Computed values

Formula & Space group & Case & Theory & Average outward breathing displacement of the defect's nearest neighbours [Å] & Largest displacement magnitude among host-lattice atoms [Å] \\
\hline
PtPd6Cu & P4/mmm & neutral Cu-on-Pt antisite, 32-atom cell & r²SCAN & -0.027 & 0.035 \\